Relaxed structures from a DFT study of interstitial O near the interface of amorphous HfO2 on amorphous Al2O3

They can include metastable forms and reference structures, such as a clean host or a free molecule. Learned potentials proposed many of the starting structures, and made any amorphous part.

A periodic cell (Al104Hf80O317), relaxed in HSE06:
501
Lattice="11 11 0 -11 11 0 0 0 23.3476" pbc="T T T"
Al 3.314 7.17 0.013
O 0.761 15.531 0.148
O 0.761 4.521 0.15
Hf 0.051 17.567 0.227
Hf 0.047 6.56 0.255
Hf 1.198 9.521 0.325
Hf 1.183 20.51 0.339
Hf -6.309 13.313 0.434
Hf 4.697 13.295 0.431
O -1.313 3.066 0.501
O 3.764 5.458 0.518
O -8.594 11.177 0.534
O 2.41 11.193 0.512
O -1.326 14.085 0.51
O 3.767 16.466 0.507
O -3.877 7.248 0.637
O 7.155 7.277 0.606
Hf -2.831 12.849 0.794
Hf 8.171 12.847 0.794
Hf -6.491 10.003 0.945
Hf 4.526 9.998 0.97
Hf -2.948 8.945 1.062
Hf 8.083 8.957 1.068
O 1.749 18.615 1.142
O -0.924 19.252 1.14
O 1.744 7.626 1.158
O -0.97 8.216 1.153
O -6.583 7.837 1.307
O 4.426 7.823 1.33
O -2.409 10.99 1.463
O 8.6 10.994 1.472
O -3.53 4.962 1.585
O -3.54 15.988 1.579
O 1.004 1.948 1.688
O 1.002 12.961 1.678
Hf -5.652 5.818 1.845
O -4.686 9.846 1.766
O 6.328 9.829 1.79
Hf 5.341 5.822 1.865
O -0.825 5.622 2.007
O 4.397 12.14 1.994
O -6.604 12.162 1.998
O -5.945 14.765 1.965
O 5.056 14.751 1.955
O -0.819 16.655 2.003
Hf 0.078 14.791 2.147
Hf 0.079 3.775 2.158
O 0.848 9.898 2.324
O 0.886 20.854 2.353
O -7.563 9.936 2.627
O 3.402 9.929 2.616
O -3.952 12.765 2.596
O 7.057 12.754 2.611
Hf 2.348 11.733 2.745
Hf -8.642 11.725 2.758
Hf 2.89 18.999 3.04
O 1.624 4.431 3.078
Hf 2.88 7.994 3.061
Hf -0.365 8.401 3.141
O 1.63 15.414 3.075
O -2.567 9.041 3.15
O 8.452 9.026 3.155
Hf -0.341 19.34 3.15
Hf -2.567 5.259 3.32
O 3.882 6.27 3.314
Hf -2.571 16.266 3.31
O 3.893 17.274 3.297
Hf -3.61 10.899 3.353
Hf 7.409 10.89 3.362
O -1.455 3.478 3.533
O -4.4 6.447 3.491
O -1.453 14.496 3.526
O -4.399 17.462 3.5
O 1.143 7.249 3.696
Hf -5.707 13.631 3.66
Hf 5.301 13.633 3.664
O 1.176 18.19 3.68
O -7.52 12.844 4.133
O 3.495 12.82 4.135
O -1.586 6.971 4.17
O -1.585 17.955 4.193
O -3.902 3.958 4.345
O -3.895 14.971 4.337
O 1.27 11.86 4.446
O -2.028 11.58 4.468
O 8.977 11.56 4.495
O -9.722 11.835 4.459
Hf 2.63 5.134 4.627
O -6.468 15.232 4.625
O 4.519 15.233 4.604
Hf 2.614 16.164 4.614
Hf -3.538 7.928 4.721
Hf 7.468 7.929 4.738
O -4.652 9.734 4.681
O 6.367 9.747 4.71
O -7.78 8.511 4.926
O 3.237 8.545 4.932
O -0.262 9.181 4.984
O -0.227 20.149 4.984
O -4.534 12.558 5.133
Hf -2.605 13.519 5.052
Hf 8.402 13.505 5.062
O 6.466 12.564 5.165
Hf -0.234 11.125 5.487
Hf 10.785 11.097 5.503
O 1.922 3.5 5.59
Hf -5.27 5.545 5.638
O 1.915 14.518 5.587
Hf -5.28 16.556 5.672
O -3.242 6.042 5.752
O -5.237 7.571 5.843
O -3.258 17.057 5.786
O 5.771 7.591 5.873
O 1.325 6.052 6.034
Hf -6.356 9.264 5.987
Hf 4.652 9.284 6.013
O -6.804 11.246 6.017
O 1.323 17.059 6.047
O -0.934 5.08 6.135
Hf -0.474 7.176 6.062
O 4.183 11.265 6.101
Hf -8.351 12.61 6.112
Hf 2.635 12.627 6.092
Hf -0.482 18.181 6.1
O -0.7 2.069 6.194
O -2.445 8.609 6.223
O 8.584 8.623 6.223
O -0.717 13.086 6.197
O -0.943 16.088 6.159
O 3.808 5.902 6.446
O 3.817 16.862 6.46
O -9.582 11.008 6.845
O 1.41 11.024 6.829
O -2.865 3.167 6.927
O -2.892 14.171 6.916
Hf 0.65 4.122 7.02
O -6.638 13.795 7.013
O 4.354 13.808 7.002
Hf 0.636 15.112 7.023
Hf -5.348 12.207 7.157
Hf 5.663 12.236 7.196
O 0.908 8.215 7.3
O 0.907 19.203 7.336
O -1.101 10.625 7.409
O -4.709 4.998 7.518
Hf -2.561 5.108 7.485
O 9.92 10.633 7.455
O -3.271 11.803 7.489
O 7.744 11.822 7.53
O -4.733 15.984 7.539
Hf -2.578 16.107 7.498
Hf 2.538 6.977 7.635
Hf -3.072 9.819 7.6
Hf 7.937 9.836 7.596
O -5.112 10.077 7.634
Hf 2.545 17.944 7.649
O 5.896 10.115 7.68
O 1.618 2.42 7.84
O -1.404 6.926 7.847
O -7.292 8.673 7.824
O 3.706 8.701 7.826
O 1.605 13.412 7.843
O -1.421 17.928 7.872
Hf -1.553 1.8 8.099
Hf -1.592 12.797 8.095
O -0.9 3.801 8.434
O 1.538 5.326 8.389
Hf 0.634 9.945 8.359
O -0.932 14.791 8.444
O 1.529 16.303 8.392
Hf 0.664 20.932 8.393
O -7.161 11.719 8.547
Hf 4.89 15.024 8.612
O 3.89 11.793 8.697
Hf -6.083 14.977 8.675
O -4.977 13.296 8.911
O 6.01 13.36 8.932
O 4.138 16.884 9.313
O 0.07 0.821 9.425
O 4.18 5.843 9.361
O -2.58 9.224 9.391
O 8.385 9.22 9.381
Hf -6.693 9.898 9.389
Hf 4.285 9.923 9.418
O -0.043 11.808 9.39
O -2.589 5.465 9.54
O -2.626 16.474 9.547
Hf -8.726 12.628 9.586
Hf 2.21 12.648 9.627
O 3.195 3.482 9.706
O 2.116 10.353 9.733
O 3.209 14.491 9.689
O -8.845 10.313 9.769
Hf -1.556 7.317 9.858
O 2.28 7.304 9.886
O 0.017 8.665 9.912
Hf -1.577 18.324 9.877
O 2.2 18.277 9.913
O -0.013 19.682 9.945
O -2.072 2.171 10.021
O -5.177 8.409 10.023
O 5.789 8.456 10.023
O -2.187 13.181 10.008
Hf 2.233 5.232 10.271
O -5.045 10.882 10.27
Hf 2.211 16.212 10.283
O 5.859 10.943 10.435
Hf -1.376 4.052 10.539
Hf -1.43 15.057 10.539
O 0.81 3.834 10.611
O 0.794 14.799 10.577
O -5.336 14.887 10.794
O 5.632 14.975 10.807
Hf -6.418 7.094 10.884
Hf 4.542 7.14 10.877
Hf -5.187 12.796 10.869
Hf 5.561 12.89 10.872
O -0.473 6.052 11.019
O -0.511 17.034 11.038
Hf -3.736 9.554 11.081
Hf 7.249 9.599 11.074
O -7.104 12.339 11.095
O -7.341 8.906 11.206
O 3.626 8.965 11.222
Hf -0.771 0.842 11.332
Hf 1.52 8.902 11.343
Hf -0.839 11.848 11.32
O 3.686 12.484 11.264
Hf 1.544 19.826 11.351
O -2.605 7.834 11.501
O -2.643 18.853 11.498
O 1.261 12.441 11.598
O 1.482 1.514 11.679
O 8.294 11.25 11.759
O -2.819 11.297 11.786
O 3.197 5.967 12.009
O 6.125 6.447 12.032
O -4.827 6.454 12.041
O 3.217 16.925 11.999
O -0.757 2.679 12.143
O -2.715 4.407 12.063
Al -4.449 4.709 12.072
O -0.032 10.114 12.107
O -0.844 13.707 12.11
O -2.777 15.416 12.073
Al -4.512 15.697 12.088
O 0.072 21.151 12.11
Al 0.863 14.172 12.239
Al 0.927 3.183 12.256
Al -8.01 11.855 12.546
Al 2.718 12.195 12.746
O 6.471 13.032 12.683
Al -0.262 6.287 12.768
O 1.11 7.46 12.805
O -4.529 13.088 12.769
Al -0.267 17.249 12.79
O 1.118 18.409 12.832
Al -3.49 7.288 12.992
O -4.127 9.045 13.019
O 6.819 9.068 12.992
Al -3.531 18.298 12.968
O 0.629 15.757 13.13
O 0.613 4.791 13.15
O -8.801 10.338 13.231
O 2.117 10.442 13.231
Al 8.127 12.289 13.332
O -6.452 11.225 13.371
Al -2.904 12.321 13.393
O 2.226 13.893 13.373
O 2.315 3.302 13.46
O -1.922 6.316 13.581
Al 2.725 6.631 13.619
O 4.241 11.625 13.644
O -1.952 17.321 13.574
Al 2.75 17.546 13.626
O -1.185 11.728 13.678
O 9.829 11.701 13.689
O -7.893 13.171 13.81
O -4.395 4.539 13.863
Al -10.606 10.696 13.883
Al 0.325 10.652 13.882
O -4.456 15.553 13.886
Al -2.606 4.519 13.999
O -7.412 8.107 13.989
O 3.566 8.187 13.977
Al -2.659 15.524 13.99
Al -7.314 9.9 14.245
Al -5.442 12.439 14.166
Al 5.632 12.505 14.183
O -2.363 2.776 14.284
Al 3.584 10.008 14.269
O -2.36 13.8 14.321
O 4.33 5.819 14.51
O 7.02 11.431 14.516
O 4.38 16.779 14.469
O -3.987 11.441 14.579
O -4.245 7.239 14.743
O 6.738 7.298 14.737
Al -4.173 9.674 14.676
Al 6.826 9.662 14.667
Al 1.516 15.068 14.696
O 0.882 1.285 14.82
Al 1.398 4.3 14.798
Al -0.772 2.114 14.907
O 0.861 12.178 14.894
Al -0.776 13.101 14.927
Al -6.088 7.43 15.028
Al 4.882 7.488 15.02
O 1.888 6.006 15.1
Al -5.672 15.528 15.144
Al 5.397 15.543 15.127
O 1.962 16.81 15.08
O -0.197 9.615 15.216
O -0.133 20.652 15.211
O -5.802 9.392 15.349
O 5.171 9.484 15.306
O -0.249 3.86 15.379
O -5.785 13.677 15.447
O 5.24 13.743 15.4
O -0.162 14.785 15.371
O -2.79 9.145 15.638
O 8.244 9.157 15.599
O -7.708 10.978 15.641
O -2.598 5.198 15.829
O 3.084 10.813 15.785
Al -8.625 12.541 15.773
O -2.578 16.191 15.799
Al -2.819 7.282 15.908
Al -2.787 18.278 15.87
O 2.368 3.396 15.991
Al 2.187 12.334 16.046
O 2.409 14.175 15.994
O -1.051 7.081 16.249
O -1.014 18.064 16.185
Al 9.331 10.41 16.332
O -1.348 12.189 16.327
O 9.664 12.207 16.318
Al -1.705 10.395 16.372
Al -0.748 16.174 16.44
Al -0.791 5.224 16.49
Al 0.041 8.45 16.523
Al 0.055 19.443 16.488
O -6.737 7.241 16.674
O 4.278 7.325 16.684
Al 2.308 6.309 16.848
Al 2.306 17.25 16.814
O 5.825 15.843 16.881
O -5.162 15.869 16.863
Al -6.649 10.326 16.979
Al 4.341 10.309 17.014
O 1.622 18.912 17.137
O 1.608 7.947 17.19
Al -5.468 13.342 17.216
Al 5.524 13.381 17.18
Al -3.379 15.658 17.323
O 0.735 16.5 17.349
Al -3.402 4.676 17.353
O 0.739 5.519 17.352
O 5.336 11.703 17.392
O -3.74 13.843 17.377
O 7.263 13.852 17.37
O -3.694 7.143 17.482
O -5.603 11.655 17.535
O -3.648 18.162 17.462
O -0.656 9.698 17.643
O -2.995 10.981 17.607
O 8.023 10.982 17.59
O -8.412 12.599 17.571
Al -2.47 12.649 17.57
Al 8.532 12.657 17.559
O -0.664 20.675 17.616
Al 2.544 3.417 17.769
Al -5.439 7.594 17.809
Al 5.611 7.619 17.795
O 2.483 12.54 17.753
Al 2.531 14.374 17.787
O -1.405 15.384 17.944
O 3.176 16.141 17.918
O -1.392 4.422 17.988
O 3.195 5.201 17.952
O -5.562 9.295 18.015
O 5.514 9.327 18.014
O -8.093 10.097 18.083
O 2.959 10.08 18.213
O 4.413 14.143 18.424
O -6.562 14.179 18.412
Al 4.918 4.987 18.455
Al 4.884 15.955 18.458
Al -4.269 10.348 18.624
Al 2.1 8.684 18.713
Al 6.842 10.289 18.661
Al 2.108 19.683 18.655
O 1.171 3.531 18.929
O 1.158 14.532 18.948
Al 0.181 5.025 19.026
Al 0.164 16.042 19.023
O -1.864 2.075 19.13
O -3.393 5.145 19.084
Al -8.306 11.56 19.105
O -1.857 13.053 19.14
O -3.387 16.133 19.056
O -5.718 6.558 19.169
O 5.335 6.595 19.164
Al -0.321 10.384 19.244
Al -0.3 21.394 19.197
Al -3.035 7.033 19.266
Al 2.682 11.514 19.261
Al -2.999 17.993 19.251
O -10.129 11.666 19.438
O -1.328 6.982 19.538
O -3.456 8.927 19.45
O 7.637 8.893 19.474
O -1.282 17.909 19.499
Al -2.179 3.867 19.598
O 0.85 11.637 19.56
Al -2.182 14.847 19.58
O 0.674 9.011 19.705
O 0.682 20.012 19.66
O -7.947 7.946 19.912
O 1.114 17.268 19.95
O 1.087 6.269 19.967
O 3.05 7.928 19.952
O 6.711 11.442 20.088
O -4.318 11.458 20.103
Al 1.01 2.298 20.178
O -8.233 13.007 20.192
Al 0.992 13.307 20.203
O 2.746 12.998 20.293
O 5.352 15.435 20.277
O -5.654 15.465 20.272
O -7.224 10.666 20.446
O -1.566 10.784 20.393
O 9.48 10.812 20.376
Al -7.026 14.239 20.371
Al 3.972 14.216 20.396
Al 0.005 18.574 20.436
Al -0.019 7.577 20.47
O 3.785 10.654 20.541
Al -2.748 12.283 20.523
Al 8.271 12.296 20.52
O -0.736 15.235 20.546
O -0.721 4.238 20.553
Al 2.674 6.321 20.773
O -3.177 14.05 20.841
Al 2.692 17.33 20.759
O 7.842 14.054 20.861
Al -5.282 6.107 20.972
Al 5.731 6.117 20.974
O -3.78 7.049 20.978
O -3.734 18.013 20.979
O 2.967 4.544 21.112
Al -7.043 8.928 21.11
Al 3.988 8.897 21.142
O 2.98 15.549 21.108
Al -3.794 8.793 21.163
Al 7.256 8.751 21.183
Al -5.755 11.344 21.231
Al 5.291 11.316 21.252
O -5.952 13.282 21.419
O 5.069 13.253 21.425
O 5.669 9.392 21.533
O -5.378 9.418 21.557
Al -4.619 14.512 21.634
Al 6.387 14.507 21.636
O -6.692 6.984 21.691
O 4.326 6.982 21.71
O 0.506 2.413 21.893
O 0.486 13.43 21.915
Al -1.472 10.641 22.136
Al 9.551 10.647 22.118
O 0.071 8.097 22.184
O 0.066 19.095 22.15
O -2.523 12.035 22.302
O 8.481 12.024 22.299
Al -0.608 3.877 22.352
O -4.583 5.121 22.389
O 1.943 6.361 22.427
O -2.646 9.333 22.418
O 8.394 9.333 22.416
Al -0.621 14.885 22.353
O -4.589 16.122 22.392
O 1.939 17.362 22.41
O -1.553 5.544 22.727
O -1.554 16.546 22.721
O -7.897 8.991 22.754
O 3.135 8.983 22.783
Al 2.508 4.582 22.89
O -10.925 10.967 22.888
O 0.064 10.957 22.882
Al 2.512 15.588 22.882
O -5.879 11.43 23.01
O 5.179 11.404 23.031
O -8.175 13.819 23.225
O 2.836 13.829 23.225
Al 1.351 1.572 23.292
Al -3.216 5.729 23.34
Al 1.358 12.588 23.285
O -4.381 13.742 23.289
O 6.623 13.742 23.295
Al -3.218 16.742 23.327
Al 3.311 18.176 23.341

A periodic cell (Al104Hf80O317, charge -1, net moment 1 μB), relaxed in HSE06:
501
Lattice="11 11 0 -11 11 0 0 0 23.3476" pbc="T T T"
Al 3.323 7.153 0.009
Al 3.304 18.178 0.014
O 0.76 15.529 0.132
O 0.766 4.517 0.165
Hf 0.049 17.561 0.246
Hf 0.042 6.549 0.262
Hf 1.208 9.501 0.297
Hf 1.182 20.498 0.346
Hf 4.697 13.284 0.413
O -1.315 3.063 0.515
O 3.768 5.443 0.519
O 2.419 11.18 0.485
Hf -6.296 13.302 0.456
O -1.32 14.085 0.492
O 3.758 16.468 0.516
O -3.896 7.261 0.625
O 7.15 7.282 0.602
O -8.588 11.16 0.56
Hf -2.823 12.847 0.813
Hf 8.168 12.839 0.807
Hf -6.516 10.004 0.982
Hf 4.516 9.988 0.96
O 1.74 7.614 1.15
Hf -2.963 8.952 1.069
Hf 8.07 8.96 1.091
O -1.006 8.182 1.157
O 1.753 18.611 1.153
O -0.947 19.233 1.161
O -6.597 7.834 1.339
O 4.423 7.805 1.329
O -2.423 10.986 1.476
O 8.58 10.984 1.483
O -3.545 4.985 1.584
O 0.983 12.942 1.638
O -3.543 15.973 1.552
O 1.004 1.943 1.7
Hf -5.666 5.814 1.843
O -4.708 9.841 1.79
O 6.302 9.821 1.814
Hf 5.336 5.803 1.873
O 5.044 14.74 1.925
O -0.833 5.612 2.01
O -6.617 12.145 2.018
O 4.393 12.117 1.974
O -5.949 14.751 1.988
O -0.836 16.619 1.991
Hf 0.054 14.76 2.121
Hf 0.068 3.768 2.166
O 0.821 9.888 2.287
O 0.865 20.854 2.358
O 3.375 9.9 2.592
O -3.975 12.757 2.605
O 7.031 12.751 2.595
O -7.579 9.925 2.685
Hf 2.299 11.692 2.699
Hf -8.659 11.719 2.783
Hf 2.866 7.957 3.046
O 1.629 15.426 2.999
O 1.604 4.423 3.101
Hf -0.382 8.392 3.137
Hf 2.856 18.995 3.087
O -2.601 9.046 3.159
O 8.41 9.024 3.179
Hf -0.388 19.384 3.175
Hf -2.578 5.266 3.321
O 3.864 6.235 3.313
Hf -2.583 16.241 3.276
O 3.874 17.279 3.334
Hf -3.66 10.893 3.372
Hf 7.335 10.883 3.392
O -1.492 3.475 3.521
O -4.433 6.454 3.486
O -1.473 14.455 3.493
O -4.389 17.445 3.472
Hf 5.243 13.596 3.625
O 1.114 7.234 3.675
Hf -5.724 13.615 3.692
O 1.116 18.209 3.671
O 3.413 12.804 4.06
O -1.616 6.975 4.154
O -7.544 12.834 4.151
O -1.629 17.929 4.185
O -3.96 3.969 4.313
O -3.901 14.965 4.336
O 1.185 11.82 4.379
O -2.079 11.568 4.482
O 8.932 11.562 4.463
O -9.754 11.835 4.474
O 4.472 15.213 4.542
Hf 2.561 16.103 4.573
Hf 2.611 5.115 4.659
Hf -3.569 7.943 4.724
Hf 7.419 7.885 4.744
O -4.676 9.736 4.729
O -6.486 15.21 4.666
O 6.356 9.713 4.774
O 3.179 8.503 4.915
O -7.832 8.445 5.006
O -0.302 9.16 4.982
Hf 8.335 13.502 5.021
O -0.294 20.177 4.997
O 6.409 12.512 5.078
Hf -2.639 13.512 5.058
O -4.562 12.558 5.157
Hf -5.28 5.542 5.518
Hf -0.291 11.1 5.476
Hf 10.709 11.136 5.498
O 1.804 14.468 5.493
O 1.887 3.472 5.592
O -3.271 6.039 5.704
O -5.306 7.545 5.818
O 5.707 7.538 5.848
Hf -5.326 16.503 5.767
O -3.321 17.035 5.859
O 1.272 6.018 6.048
Hf 4.574 9.219 6.034
O -6.827 11.23 6.021
O 4.107 11.193 6.007
Hf 2.55 12.567 5.992
O 1.307 17.046 6.01
O -0.996 5.063 6.115
Hf -0.519 7.155 6.068
Hf -6.409 9.249 6.057
Hf -8.387 12.584 6.131
O -0.987 16.05 6.127
Hf -0.554 18.129 6.084
O -0.804 2.077 6.204
O -2.487 8.593 6.237
O -0.738 13.076 6.195
O -2.45 19.532 6.247
O 3.758 5.877 6.478
O 3.81 16.619 6.579
O 4.194 13.721 6.748
O 1.361 10.982 6.769
O -2.965 3.177 6.858
O -9.671 11.004 6.857
O -2.924 14.137 6.933
Hf 0.57 4.067 7.001
Hf 0.593 15.051 6.986
O -6.694 13.783 7.064
Hf 5.524 12.195 7.17
O 0.863 8.188 7.302
Hf -5.422 12.189 7.265
O 0.823 19.18 7.309
O -4.769 4.989 7.419
O -1.146 10.63 7.413
O 9.781 10.625 7.386
Hf -2.64 5.104 7.464
Hf 7.838 9.806 7.541
O 7.58 11.805 7.501
Hf -2.609 16.061 7.526
Hf -3.122 9.829 7.604
O -3.341 11.811 7.576
O -4.792 15.906 7.625
Hf 2.47 17.94 7.634
Hf 2.45 6.916 7.682
O -5.166 10.067 7.695
O 5.796 10.056 7.665
O 1.551 2.389 7.822
O -1.441 6.898 7.838
O 1.617 13.377 7.794
O -7.334 8.637 7.871
O 3.651 8.63 7.855
O -1.421 17.844 7.885
Hf -1.776 1.838 8.117
Hf -1.614 12.77 8.108
Hf 4.546 15.157 8.172
Hf 0.631 9.947 8.348
O 1.617 16.171 8.302
Hf 0.499 20.895 8.322
O -0.992 3.787 8.416
O 1.541 5.188 8.383
O -0.945 14.783 8.433
O -7.268 11.652 8.49
O 3.868 11.724 8.589
O 5.742 13.566 8.722
Hf -6.183 14.92 8.762
O -5.183 13.212 9.089
O 8.259 9.141 9.309
O 4.054 16.962 9.263
O -0.194 0.813 9.385
O 4.09 5.805 9.404
O -2.66 9.239 9.382
Hf 4.298 9.88 9.424
O 0.018 11.795 9.354
O -2.719 5.533 9.508
Hf -6.75 9.92 9.494
Hf -8.86 12.512 9.543
Hf 2.291 12.641 9.58
O 3.216 14.514 9.628
O -2.67 16.427 9.57
O -9.021 10.238 9.703
O 2.137 10.298 9.717
O 1.847 18.187 9.733
O 3.082 3.375 9.841
O 8.293 13.465 9.788
O 2.055 7.206 9.857
Hf -1.637 7.349 9.855
O -0.07 8.736 9.886
Hf -1.669 18.275 9.878
O -2.104 13.15 10.011
O -0.211 19.785 9.961
O 5.752 8.423 10.058
O -5.204 8.458 10.059
Hf 2.094 5.172 10.321
O 5.908 10.994 10.336
Hf 2.195 16.211 10.254
O -5.133 10.937 10.436
Hf -1.61 4.046 10.478
O 0.787 14.831 10.578
Hf -1.415 15.009 10.554
O 0.554 3.922 10.669
Hf 5.726 13.085 10.689
Hf -6.275 7.003 10.862
Hf 4.572 7.035 10.92
O -5.444 14.894 10.892
O -0.564 6.159 11.03
O -7.443 11.979 11.036
O 5.577 15.072 10.983
O -0.541 17.061 11.047
O -7.461 8.714 11.09
Hf -3.732 9.642 11.13
Hf 7.212 9.616 11.054
Hf -5.586 12.803 11.131
O 3.577 8.828 11.175
O 3.845 12.528 11.162
Hf 1.476 19.628 11.189
Hf 1.487 8.788 11.276
Hf -0.714 11.798 11.301
Hf 10.385 11.494 11.367
O 1.215 1.534 11.516
O -2.653 7.888 11.507
O 1.389 12.468 11.539
O -2.675 18.862 11.5
O 8.42 11.151 11.711
O -2.602 11.182 11.804
O -1.136 2.462 11.883
O 3.203 17.025 11.93
O 3.144 5.934 12.021
O -2.69 4.549 12.136
O 6.156 6.4 12.054
O -4.791 6.485 12.13
O 0.116 10.104 12.133
O -0.781 13.659 12.093
O -2.726 15.417 12.088
Al -4.469 15.635 12.116
Al -4.435 4.732 12.202
Al 0.92 14.157 12.228
Al 0.508 3.168 12.261
O 0.29 20.978 12.289
Al -8.309 12.402 12.621
O 6.68 13.125 12.559
Al 2.895 12.241 12.668
O -4.256 13.045 12.656
Al -0.346 6.322 12.782
O 1.109 7.411 12.831
Al -0.256 17.224 12.798
O 1.138 18.368 12.826
Al -3.48 7.368 13.041
O 6.802 9.073 12.985
Al -3.521 18.3 12.981
O -4.108 9.104 13.07
Al 8.382 12.491 13.134
O -6.713 13.109 13.085
O 0.645 15.731 13.132
O 0.225 4.72 13.232
O 2.25 10.566 13.27
O -6.024 11.069 13.344
O 2.309 13.912 13.346
O 1.851 2.915 13.394
Al -2.739 12.329 13.365
O -8.677 10.829 13.451
Al 2.75 6.642 13.64
O 4.43 11.667 13.569
O 10.092 11.787 13.636
O -1.923 17.325 13.587
Al 2.778 17.637 13.606
O -1.957 6.467 13.669
O -1.041 11.744 13.698
Al 0.469 10.694 13.905
O -4.41 15.496 13.907
O -4.326 4.547 13.964
Al -2.524 4.587 14.039
O -7.419 8.241 14.005
O 3.609 8.211 13.986
Al -10.453 10.719 14.042
Al -2.61 15.523 14.008
Al -5.293 12.576 14.101
Al 5.827 12.592 14.06
Al -7.24 10.068 14.241
Al 3.708 10.079 14.247
O -2.166 2.855 14.272
O -2.234 13.822 14.327
O 7.218 11.526 14.394
O 4.419 16.859 14.417
O 4.387 5.832 14.502
Al 6.905 9.792 14.606
O -3.83 11.536 14.624
Al 1.435 4.112 14.718
O 6.785 7.245 14.727
Al -4.112 9.786 14.706
Al 1.585 15.096 14.683
O -4.231 7.262 14.786
O 0.944 12.224 14.948
Al -0.677 2.097 15.046
O 1.928 5.854 15.045
Al -6.06 7.522 15.018
Al 4.952 7.508 14.998
Al -0.678 13.119 14.965
Al 5.393 15.591 15.136
O 2.014 16.851 15.064
O 0.898 1.153 15.211
O -0.097 9.638 15.216
Al -5.631 15.531 15.166
O -0.107 20.614 15.25
O 5.269 9.532 15.28
O -5.733 9.441 15.393
O 5.309 13.755 15.355
O -0.066 14.804 15.413
O -5.672 13.697 15.5
O -0.106 3.758 15.57
O -2.723 9.173 15.632
O 8.258 9.168 15.573
O -7.497 11.127 15.697
O 3.22 10.896 15.761
O -2.523 16.183 15.81
O -2.497 5.188 15.853
Al -2.742 7.299 15.874
Al -2.76 18.285 15.861
O 2.522 3.293 15.961
Al 2.3 12.39 16.028
Al -8.622 12.46 16.036
O 2.524 14.234 15.981
O -0.992 18.068 16.211
O -0.975 7.08 16.258
O 9.577 12.166 16.317
Al -1.631 10.416 16.367
Al 9.325 10.381 16.374
O -1.273 12.207 16.358
Al -0.695 16.186 16.449
Al -0.699 5.206 16.524
Al 0.104 8.457 16.505
Al 0.079 19.433 16.533
O -6.703 7.267 16.665
O 4.339 7.345 16.656
Al 2.351 6.277 16.794
Al 2.361 17.283 16.807
O -5.102 15.896 16.881
O 5.845 15.879 16.878
Al -6.541 10.347 17.024
Al 4.407 10.335 17.006
O 1.679 7.934 17.143
Al 5.548 13.395 17.144
Al -5.388 13.338 17.245
O 1.663 18.936 17.156
Al -3.38 4.711 17.342
Al -3.328 15.675 17.333
O 0.819 5.524 17.384
O 5.394 11.723 17.441
O -3.668 13.861 17.427
O 7.281 13.881 17.36
O 0.789 16.531 17.354
O -3.624 7.132 17.471
O -3.605 18.182 17.465
O -0.598 9.69 17.637
O 8.021 10.945 17.629
O -2.914 10.988 17.637
O -5.498 11.659 17.636
Al 8.487 12.63 17.575
Al -2.4 12.659 17.593
O -8.364 12.62 17.746
O 2.535 12.576 17.743
O -0.648 20.672 17.655
Al 2.619 3.45 17.771
Al -5.375 7.59 17.785
Al 5.65 7.62 17.787
Al 2.579 14.41 17.782
O 3.269 5.204 17.907
O 3.217 16.178 17.934
O -1.306 4.447 18.043
O -5.491 9.286 18.039
O 5.526 9.326 18.023
O -1.347 15.413 17.966
O -8.033 10.123 18.098
O 2.986 10.093 18.176
O -6.508 14.182 18.432
O 4.448 14.165 18.409
Al 4.979 4.987 18.462
Al 4.923 15.97 18.466
Al -4.208 10.365 18.644
Al 2.151 8.678 18.677
Al 6.836 10.284 18.698
Al 2.163 19.704 18.666
O 1.203 14.547 18.944
O 1.264 3.548 18.966
Al 0.237 5.015 19.045
Al 0.21 16.052 19.02
O -1.869 2.068 19.124
O -3.356 5.143 19.079
O -3.344 16.151 19.067
O -5.661 6.574 19.164
O 5.38 6.601 19.168
Al -0.281 10.377 19.237
Al -8.262 11.542 19.212
Al 2.713 11.522 19.233
O -1.796 13.072 19.17
Al -0.27 21.402 19.228
Al -2.996 7.037 19.269
Al -2.979 18.011 19.267
O -3.404 8.927 19.463
O 7.624 8.887 19.507
O 0.886 11.64 19.531
O -10.1 11.671 19.494
O -1.266 17.972 19.525
Al -2.139 3.868 19.598
O -1.301 7.001 19.577
Al -2.143 14.865 19.59
O 0.73 9.008 19.692
O 0.738 20.031 19.682
O -7.906 7.946 19.921
O 3.087 7.918 19.931
O 1.116 6.269 19.986
O 1.135 17.286 19.956
O -4.26 11.449 20.147
O 6.727 11.444 20.115
Al 1.058 2.314 20.213
Al 1.019 13.305 20.181
O -8.199 12.986 20.308
O 2.773 12.997 20.286
O 5.372 15.444 20.276
O -5.62 15.463 20.279
O -1.516 10.789 20.401
O 9.497 10.811 20.395
Al -6.99 14.228 20.387
Al 3.993 14.223 20.39
Al 0.025 7.59 20.476
O -7.183 10.647 20.485
O 3.806 10.647 20.523
Al -2.699 12.296 20.542
Al 8.289 12.3 20.533
O -0.7 15.271 20.546
Al 0.037 18.598 20.453
O -0.677 4.21 20.571
Al 2.704 6.316 20.779
Al 2.712 17.334 20.766
O -3.129 14.067 20.866
O 7.874 14.065 20.873
Al -5.258 6.115 20.974
Al 5.752 6.112 20.982
O -3.749 7.042 20.989
O -3.71 18.001 21.013
O 3.001 4.539 21.121
Al -7 8.906 21.136
Al 4.003 8.891 21.13
O 3 15.554 21.109
Al 7.263 8.739 21.215
Al -3.756 8.787 21.169
Al -5.706 11.329 21.262
Al 5.301 11.315 21.253
O -5.906 13.271 21.429
O 5.084 13.258 21.423
O 5.675 9.382 21.549
O -5.337 9.409 21.574
Al -4.587 14.505 21.649
Al 6.409 14.507 21.639
O -6.67 6.986 21.705
O 4.337 6.972 21.709
O 0.522 2.409 21.923
O 0.49 13.429 21.887
Al -1.45 10.64 22.141
Al 9.557 10.646 22.138
O 0.105 8.116 22.195
O 0.088 19.113 22.176
O -2.495 12.034 22.32
O 8.492 12.027 22.31
Al -0.612 14.891 22.337
Al -0.601 3.862 22.368
O -4.581 5.12 22.392
O 1.951 6.348 22.427
O -2.618 9.333 22.428
O 8.4 9.335 22.438
O -4.591 16.114 22.404
O 1.947 17.365 22.412
O -1.551 5.541 22.73
O -1.549 16.557 22.718
O -7.881 8.987 22.771
O 3.142 8.968 22.77
Al 2.515 4.569 22.893
O -10.919 10.967 22.909
O 0.088 10.966 22.875
Al 2.513 15.585 22.879
O -5.872 11.416 23.038
O 5.186 11.395 23.025
O -8.16 13.81 23.246
O 2.835 13.822 23.21
Al 1.365 1.562 23.31
Al -3.219 5.745 23.337
Al 1.352 12.569 23.251
O -4.369 13.732 23.306
O 6.629 13.737 23.293
Al -3.218 16.758 23.313
